DFT results

- amorphous InGaZnO4 of low density (5.53 g/cm³), O atom (bonded to 3 In at 2.08 to 2.22 Å), defect-free, quenched sample 5: r²SCAN with semicore states (remark: such values missed their lab check; a learned potential made the glass) ¹⁷O quadrupole coupling C_Q (eQV_zz/h) 2.17 MHz